Calculated properties

r2SCAN-D4//ωB97X-D3(BJ) run on gas-phase dissociative ionization e⁻ + GaMe2(iPr) → GaMe(iPr) + CH3⁺ + 2 e⁻ (remark: not checked against measurements) finished: reaction threshold energy from thermochemistry at 0 K = 13.09 eV
LAK on r2SCAN geometries run on Ga-Zn-O in the amorphous phase (Ga:Zn at. ratio 1:1), Zn atom (neighbours O at 1.93, 2.00 and 2.01 Å; H at 1.69 and 2.09 Å; nearest metal Ga at 3.11 Å; 1.69 Å from the defect) at an O vacancy holding two H (charge 0; as two H on metals; the missing O was bonded to 2 Ga and 1 Zn; nearest metals Ga at 1.8 Å, Zn at 1.9 Å, Ga at 2.2 Å, Zn at 3.2 Å and Ga at 3.2 Å) (remark: such values missed their lab check; a learned potential made the glass) finished: ⁶⁷Zn quadrupole coupling C_Q (eQV_zz/h) = -11.3 MHz, quadrupole asymmetry parameter η = 0.21
HISS run on sapphire (aluminum oxide), interstitial Ir atom (Ir(i)), total magnetic moment 0 μB for q = +1 and 1 μB for q = 0 (remark: one charge is never the lowest (negative U); such values missed their lab check) finished: structural relaxation energy of the q = +1 state from the atomic positions of the q = 0 state = 2.26 eV, S (q = +1, from the q = 0 geometry) = 67, accepting-mode phonon energy ħΩ for charge state +1, along the +1/0 configuration coordinate = 29 meV, structural relaxation energy of the q = 0 state from the atomic positions of the q = +1 state = 2.23 eV, S (q = 0, from the q = +1 geometry) = 77, accepting-mode phonon energy ħΩ for charge state 0, along the +1/0 configuration coordinate = 25 meV
r2SCAN on r2SCAN+rVV10 geometries run on 2H-phase WS2 (P63/mmc) with 4.17% V-for-W substitution (dopant concentration 7.7×10²⁰ cm⁻³), bulk layered material, neutral dopants in a periodic supercell, r2SCAN+rVV10 lattice constants of the pristine host (remark: not checked against measurements) finished: SOC correction to EV − EF in a rigid-band model of the pristine host at equal hole density = -0.001 eV
ωB97X-D3(BJ) run on gaseous AsS2, name: arsenic disulfide finished: ω_harm (mode 1 of 3, numbered by increasing wavenumber) = 172 cm^-1, ω_harm (mode 2 of 3, numbered by increasing wavenumber) = 522 cm^-1, ω_harm (mode 3 of 3, numbered by increasing wavenumber) = 553 cm^-1
LAK on r2SCAN geometries run on Ga2O3 in the amorphous phase, O atom (bonded to 3 Ga; 2.81 Å from the defect) at interstitial H (charge -1; as a hydroxyl; nearest metals Ga at 2.2 Å, Ga at 2.7 Å, Ga at 3.0 Å, Ga at 3.2 Å and Ga at 3.3 Å) (remark: such values missed their lab check; a learned potential made the glass; metals trap two of the electrons, and in HSE06 such forms are almost never as stable as charge +1; includes a lasting rearrangement of the glass) finished: oxygen-17 quadrupolar coupling C_Q = 6.20 MHz
ωB97M-V//ωB97X-D3(BJ) run on gaseous AsO2⁻, anion of: arsenic dioxide finished: GS spin multiplicity = 1
optB88-vdW//rev-vdW-DF2 run on the reaction Ti(cyclo[CCHCHCHCH])* → Ti* + cyclo[CCHCHCHCH]* on Si-terminated C54-TiSi2(111) precovered with 2.2 Ti(Cp) per nm², 1.82 nm² cell (remark: this method puts whole depositions too far uphill; the program warned about an electronic state) finished: reaction energy for separately adsorbed reactants and products = 1.68 eV
ωB97X-D3(BJ) run on gaseous Ru(CO)4(NCMe)⁺, doublet, cation of: (acetonitrile)tetracarbonylruthenium finished: shortest centre–ligand Ru–C bond distance = 1.927 Å, longest center-to-ligand Ru–C distance = 1.991 Å, d(Ru–N) = 2.092 Å, smallest ∠(C–Ru–C) = 90 degrees, widest angle at ruthenium between two Ru–C bonds = 169 degrees, θ_min(C–Ru–N) = 89 degrees
r2SCAN-D4//ωB97X-D3(BJ) run on gas-phase DEA pathway from TaO(NH2)3 to the fragment anion NH2⁻ and its neutral counterpart TaO(NH2)2 (remark: not checked against measurements) finished: reaction threshold energy from thermochemistry at 0 K = 3.77 eV
ωB97M-V with measured sublimation enthalpies run on the reaction Rh(CH2CHCH2)(CO)2(g) + 6 HCOOH(g) → Rh(s) + 11 CO(g) + 11/2 H2(g) + 3 H2O(g) (remark: this method missed its lab check) finished: reaction enthalpy at 298 K = 5.57 eV
rev-vdW-DF2 run on MoO2(C2H4)Br adsorbed on the Mo (110) facet finished: q_Bader(ads) = -2.67 e, adsorption-induced work function change at a coverage of one adsorbate per 1.12 nm² = -0.70 eV, largest harmonic frequency of the adsorbed species = 2995 cm^-1
ωB97M-V//ωB97X-D3(BJ) run on gas-phase abstraction reaction of H atoms with Ga(CH3)3 to give Ga(CH2)(CH3)2 and H2 finished: reaction enthalpy ΔHr (298 K) = -16.0 kJ mol⁻¹, reaction Gibbs energy ΔrG at 100 °C and 1 bar = -25.0 kJ mol⁻¹, reaction Gibbs energy ΔrG at 200 °C and 1 bar = -28.1 kJ mol⁻¹, reaction Gibbs energy ΔrG at 300 °C and 1 bar = -31.2 kJ mol⁻¹, reaction Gibbs energy ΔrG at 400 °C and 1 bar = -34.5 kJ mol⁻¹
r2SCAN+rVV10 run on Si(100) 2×1 with both atoms of every dimer bearing one F, etch step (*Si)2(*SiF)GeF + HF(g) → (*Si)2GeF2 + *SiHF (HF breaking the Ge-Si dimer bond; Ge in place of the reacting Si atom), 1.18 nm² surface cell finished: ΔZPE of activation from the adsorbed state = -0.09 eV, ZPVE correction to the saddle-point energy relative to isolated reactants = -0.01 eV, ZPE correction to the adsorption energy before reaction = 0.08 eV, zero-point energy correction to the reaction energy, from separated reactants to product = 0.02 eV
r2SCAN on r2SCAN+rVV10 geometries run on hydroxylated monoclinic HfO2 (-111) facet with 2.3 terminal OH and 2.3 μ-OH groups per nm², C atom (bonded to 2 H and 2 C) of intact adsorbed EtCOOH, areal coverage of 0.76 per square nanometer (remark: at best metastable, as a reacted form is lower) finished: initial-state Bader charge of C (no core hole) = 0.04 e, QTAIM charge of C in the presence of the core hole, including the hole's charge = -1.08 e, gain in QTAIM electron population of the adsorbate due to the core hole (exaggerates the charge transfer) = 0.11
r2SCAN meta-GGA run on H_i in amorphous InGaZnO4 generated with a cooling rate of 270 K/ps, charge state +1, hydroxyl group, O–In bonds 2.15 and 2.42 Å, O–Zn bond 2.30 Å, nearest H···O contact 2.05 Å (remark: a learned potential made the glass; this method's wavenumbers just missed their lab check) finished: O-H stretching mode frequency (harmonic) = 3606 cm^-1, O–H bond distance = 0.973 Å, QB(H) = 0.60 e
PBEsol ΔSCF on r2SCAN+rVV10 geometries run on bare RuAl(110), surface Al atom (bonded to 6 Ru and 4 Al, and to C of the adsorbate; level with the adsorbate-free surface's top heavy atom) beside reacted ZnMe2 (split into CH3Zn (on Ru) and CH3 (on Al and Ru)), coverage 1.00 per nm² (remark: its lab check passed, but had no case like this; other products may be lower) finished: ΔEB(Al 2p3/2) relative to the substrate line = 0.67 eV
scalar-relativistic r2SCAN run on neutral Li atom interacting with a neutral Rh atom in vacuum, zero of energy at infinitely separated atoms, lowest electronic state obtained (remark: not checked against measurements) finished: interaction energy ΔE_int at 0.35 Å = 807.8 eV, interaction energy ΔE_int at 0.4 Å = 566.1 eV, interaction energy ΔE_int at 0.45 Å = 404.7 eV, interaction energy ΔE_int at 0.5 Å = 295.4 eV, interaction energy ΔE_int at 0.6 Å = 166.3 eV, interaction energy ΔE_int at 0.7 Å = 98.43 eV
PBE0-D3(BJ)/SMD//B3LYP-D4 with 12 explicit outer waters run on acid dissociation [PO(OH)3] ⇌ [PO2(OH)2]⁻ + H⁺ in water (remark: the same calculation in ωB97M-V/SMD missed its lab check; the method's mean absolute error on like measurements is 2.2 log units) finished: pKa (25 °C) = 0.3
transition-state theory on PBEsol with r2SCAN+rVV10's prefactor run on one adsorbed Cu atom at an A-type step (square microfacet) of Cu(111) with an alternating Cu–Sb step edge (remark: the same calculation in r2SCAN+rVV10 missed its lab check on barriers; the adatom is metastable, as it's lower once it enters or rearranges the surface; the added element's arrangement is assumed) finished: hop frequency per pathway for crossing the descending step at 25 °C = 0.0026 s⁻¹, hop frequency per pathway for crossing the descending step at 100 °C = 2.7 s⁻¹, hop frequency per pathway for crossing the descending step at 250 °C = 7400 s⁻¹, hop frequency per pathway for crossing the descending step at 400 °C = 600000 s⁻¹
one-shot HSE06 on r2SCAN+rVV10 orbitals and geometries run on free-standing rutile (P42/mnm) TiO2(100) slab with 10 cation layers, pristine surface (remark: not checked against measurements; one-shot gaps come out too wide in this compound; the k-mesh can miss a band edge) finished: bulk-based electron affinity of the surface with the higher vacuum level = 4.62 eV, E_vac − E_CBM(bulk) at the face with the lower vacuum level = 4.59 eV
ωB97X-D3(BJ) run on the gas-phase oxidative addition Ru(tmm)(CO)2 + CH3OH → RuH(CH3O)(tmm)(CO)2, tmm: trimethylenemethane finished: entropy of the singlet transition state relative to the separated reactants at 298 K and 1 bar = -172.1 J/(mol K), change in zero-point energy on going from the free reactants to the singlet transition state = -7.3 kJ mol⁻¹
HSE06 on r2SCAN geometries run on amorphous indium gallium zinc oxide with an atomic ratio of In:Ga:Zn = 2:1:3, Ga atom (bonded to 4 O; 2.83 Å from the defect) at interstitial H (charge -1; as H on metal; nearest metals In at 1.7 Å, Ga at 2.6 Å, Zn at 2.7 Å, Ga at 2.8 Å and Zn at 3.1 Å) (remark: such values missed their lab check; a learned potential made the glass; usually not the lowest form at this charge; includes a lasting rearrangement of the glass) finished: nuclear quadrupole coupling constant C_Q of ⁷¹Ga = 16.9 MHz
harmonic transition-state theory on RPBE//rev-vdW-DF2 run on decomposition CH3CH(O)CH2NC* → CH2CH(O)CH2NC* + H* over Ni-terminated δ-Ni2Si(100), indexed with b < a < c finished: log10(k1/s⁻¹), forward step, T = 200 °C = 3.8, log10(k1/s⁻¹), forward step, T = 300 °C = 5.5, log10(k1/s⁻¹), forward step, T = 400 °C = 6.6, log10 of the backward rate constant in site⁻¹ s⁻¹ at 300 °C and unit coverages = 9.3
RPBE on rescaled r2SCAN geometries run on NiAl (space group Pm-3m), free-standing 0.61 nm thick (110) film, 3 atomic layers, with 8.6 N atoms/nm² adsorbed in an ordered layer on the top face, 300 K, current along [1-10] (remark: not checked against measurements) finished: ballistic conductance per unit width G/W = 3.83 G₀/nm, ballistic conductance per unit area = 0.480 ×10¹⁵ S/m², per-area ballistic conductance ratio (G/A)/(G/A)_bulk = 0.481, (σ/τ)/(σ/τ)_bulk at equal constant τ = 0.191, ballistic conductance normalised by that of the bare film for the same transport direction = 0.545
r2SCAN on r2SCAN+rVV10 geometries run on proton bound to O at the head-to-tail 90° domain wall on (011) in polar orthorhombic (Pca21) HfO2, a twin that exchanges b and c, by the operation (a,c,b), charge +1, defect at (0.25, 0.75, 0.75) of the non-polar parent's cell, 3-fold O site, one defect per 74 Å² of wall (remark: not checked against measurements; the periodic cell distorts the wall's potential step; the wall slides freely from some places; the wall is held partway through a step, so it depends on the defects' spacing; uncorrected for its images' field, which can attract the wall) finished: defect–wall interaction energy, with attraction counted as positive = 0.271 eV
r2SCAN (VASP) run on Ag (space group Fm-3m), interstitial H at the intrinsic stacking fault on (111) finished: Bader charge of H at the lowest-energy site in the fault = -0.2 e, d_min(H–Ag) at the minimum-energy site in the fault = 2.077 Å, Bader charge of H far from the fault = -0.2 e, smallest hydrogen–silver separation well away from the fault = 2.084 Å, V_rel (far from the fault) = 3.2 Å^3
PW6B95-D3(BJ)//ωB97X-D3(BJ) run on intermediate of the gas-phase ligand exchange Rh(CH2CHCHCH2)Cp + Al(CH3)3 → Rh(CH2CHCHCH2)(CH3) + Al(CH3)2Cp, spin singlet, original and newly formed bonds coexisting (remark: not checked against measurements) finished: ΔH(298 K) relative to separated reactants = 25.2 kJ mol⁻¹
DFT-LDA run on polar orthorhombic (Pca21) ZrO2 with Mg on 3.12% of the cation sites and compensating vacancies on 1.56% of the O sites, (001) film at -2% biaxial strain, one quasi-random Zr31MgO63 cell (remark: not checked against measurements) finished: average clamped static dielectric constant = 23.7, static dielectric constant normal to the film at fixed strain = 27.1, average high-frequency dielectric constant ε∞ = 5.42, long-axis (a) static dielectric constant, strain-clamped = 19.8, static relative permittivity εr along the b axis at constant strain = 24.3, static dielectric constant along the polar c axis at fixed strain = 27.1
PBEsol + Boltzmann transport with a constant mean free path run on InTaS2 (space group P-6m2, #187), r2SCAN-relaxed structure (remark: not checked against measurements) finished: Δρ⊥/ρ0 (orbital, averaged over three axes, Bλ = 100 T·nm) = 1.1 %, Δρ⊥/ρ0 (orbital, averaged over three axes, Bλ = 1000 T·nm) = 34 %, longitudinal orbital MR (three-axis average, field × mean free path = 100 T nm) = 0.34 %, longitudinal orbital MR (three-axis average, field × mean free path = 1000 T nm) = 6.8 %
LAK on r2SCAN geometries run on amorphous indium gallium zinc oxide with an atomic ratio of In:Ga:Zn = 1:2:1, Ga atom (bonded to 4 O at 1.85 to 1.87 Å), undefected host, quenched structure no. 3 (remark: such values missed their lab check; a learned potential made the glass; the sign means little, as η is near 1) finished: nuclear quadrupole coupling constant C_Q of ⁷¹Ga = 12.4 MHz
scalar-relativistic Hartree-Fock run on neutral Nb atom interacting with a neutral Rh atom in vacuum, lowest electronic state found, head-on collision, vs. center-of-mass energy (remark: not checked against measurements) finished: distance of closest approach at 3 eV = 1.827 Å, distance of closest approach at 10 eV = 1.573 Å, distance of closest approach at 30 eV = 1.366 Å, distance of closest approach at 100 eV = 1.124 Å, distance of closest approach at 300 eV = 0.908 Å, distance of closest approach at 1000 eV = 0.680 Å